optB88-vdW gives tetragonal Ta2W2Si7Ge (I4mm) a volume per atom of 14.6 Å³ per atom.